Formula & Space group & Case & Theory & Remark & Result & measured \\
\hline
Nb$_5$Ta$_3$P$_8$ & Amm2, #38 & W on the Nb site (site 3 of 4), 1 in 10 & LDA & doubtful: it includes the strain energy of another functional's geometry & substitution energy E$_{sub}$ 0.99 eV & - \\
Zr$_3$Ba$_4$O$_{10}$ & I4/mmm, #139 & P on the O site (site 3 of 4), 1 in 20 & r2SCAN+rVV10 & - & calculated electronic gap between occupied and empty levels 0.000 eV & - \\
GaCd$_2$AgS$_4$ & Pmn2$_1$, #31 & Bi on the S site (site 3 of 3), 1 in 16 & optB86b-vdW & - & total spin magnetic moment of the cell 0.998 μB & - \\
LaIr2Ga2 & I4/mmm & Sn substituting for Ga, 1 in 10 & HSE06 & - & substitution energy E$_{sub}$ 0.57 eV & - \\
TiNbO4 & Pmma & (100) surface, 5.8 Å film & HSE06 & - & highest spin magnetic moment among all atomic sites 0.307 μB & - \\
MnFe4Pt3Ni4 & Pmmm & neutral Ni vacancy (next to 6 Fe, 2 Ni and 4 Pt), 48-atom cell, from the pure elements & r2SCAN+rVV10 & doubtful: it includes the strain energy of another functional's geometry & defect formation enthalpy ΔH$_f$ 1.88 eV & - \\
Rh$_3$Nb$_{13}$ & Amm2, #38 & neutral Rh on the Nb site (site 1 of 7), 32-atom cell, Nb-rich & PBEsol & - & defect formation enthalpy ΔH$_f$ 0.56 eV & - \\
CuPdHf & P4/nmm, #129 & - & BEEF-vdW & - & density of states within about 0.4 eV of the Fermi energy 0.358 states/eV per atom & - \\
(010)-oriented VTi$_2$Si$_3$ surface & Amm2, #38 & 3.7 Å film & r²SCAN & doubtful & net spin moment 0.03 μ_B/atom & - \\
MnTi$_2$Te$_6$ & - & neutral vacant Te site (next to 1 Mn and 2 Ti) in a sheet, 27-atom cell & HISS & doubtful: this k-mesh is coarse for a metal & WF 4.98 eV & - \\
SnCr$_2$ZnO$_6$ & R3, #146 & F on the O site (site 2 of 2), 1 in 24 & r²SCAN & - & total spin magnetic moment of the cell 24.93 μB; highest spin magnetic moment among all atomic sites 2.895 μB & - \\
Cd$_2$YSbO$_6$ & R3, #146 & neutral vacant Sb site, 40-atom cell, from the pure elements & HSE06 & doubtful: it includes the strain energy of another functional's geometry & defect formation enthalpy ΔH$_f$ 14.27 eV & - \\
(010)-oriented FeSc$_2$Si$_2$ surface & C2/m, #12 & 3.9 Å film & HISS & doubtful: it includes the strain energy of another functional's geometry & surface formation energy 2.26 J/m2 & - \\
Fe4NiAl5 & P4/mmm & - & r²SCAN & doubtful: it relaxed to a cell whose proportions differ from the given one's by over 8% & ΔH$_f$ -0.25 eV atom⁻¹ & - \\
(010)-oriented Pb$_4$S$_3$Se surface & P2$_1$/m, #11 & 6.3 Å film & PBEsol & - & surface formation energy 0.53 J/m2 & - \\
strontium chromate & Imma, #74 & - & PBEsol & - & ΔH$_f$ -2.43 eV atom⁻¹ & SrCrO4 (monoclinic, P21/c): formation enthalpy = -1435 kJ/mol \\
B20 AlPt & P2$_1$3, #198 & Cu on the Al site, 1 in 16 & HSE03 & - & density of states within about 0.4 eV of the Fermi energy 0.277 states/eV per atom & - \\
Al5PAsSb3 & R3m & (11-20) surface, 6.3 Å film & r²SCAN & - & conduction band minimum below the vacuum level 4.90 eV & - \\
(001)-oriented CuRbTe$_3$ surface & C2/c, #15 & 3.8 Å film & optB88-vdW & doubtful: it includes the strain energy of another functional's geometry & surface formation energy 0.33 J/m2 & - \\
CoTiSi & P2$_1$/m, #11 & - & HSE06 & - & calculated electronic band gap 0.00 eV & - \\
MnSc$_3$S$_6$ & R3, #146 & - & r²SCAN & - & unit-cell edge length a 6.367 Å; cell length c 17.40 Å & - \\
RhTa & Pmma, #51 & Zr on the Ta site (site 1 of 2), 1 in 12 & HSE06 & - & substitution energy E$_{sub}$ -0.25 eV & - \\
Zn$_6$S$_2$TeSe$_3$ & P1, #1 & - & HSE06 & - & ΔH$_f$ -0.83 eV atom⁻¹ & - \\
Pd$_9$TiMg$_2$ & P4/mmm, #123 & W on the Ti site, 1 in 4 & optPBE-vdW & - & density of states within about 0.4 eV of the Fermi energy 0.820 states/eV per atom & - \\
Cd6MgZnS8 & Pm & - & BLYP & - & hole effective mass (harmonic mean over directions) 0.390 m0 & - \\
Sc$_2$TeS & R3m, #160 & neutral vacant Te site, 28-atom cell & mBEEF & doubtful: the average over energy may be far from the value at the Fermi level itself, and can even change the other way & density of states within about 0.4 eV of the Fermi energy 0.469 states/eV per atom & - \\
(100)-oriented NiRu$_2$Mo surface & Imm2, #44 & 5.4 Å film & HSE06 & - & calculated electronic band gap 0.00 eV & - \\
Ti$_5$NaSe$_8$ & C2/m, #12 & - & LDA & - & density of states within about 0.4 eV of the Fermi energy 0.713 states/eV per atom & - \\
VZn$_2$O$_4$ & Imma, #74 & - & r2SCAN+D3(BJ) & - & highest spin magnetic moment among all atomic sites 0.874 μB & - \\
Sc2C3N6 & C2/m & neutral Sc vacancy, 33-atom cell, from the pure elements & r2SCAN+rVV10 & - & defect formation enthalpy ΔH$_f$ 10.81 eV & - \\
CdSnPAs & P1 & neutral As-on-Cd antisite, 32-atom cell & r²SCAN & - & calculated electronic gap between occupied and empty levels 0.000 eV & - \\
BiLaO$_2$Te & I4mm, #107 & neutral vacant La site, 25-atom cell & r²SCAN & doubtful: the cell, or its vacuum, may be too small for this result & highest spin magnetic moment among all atomic sites 0.343 μB & - \\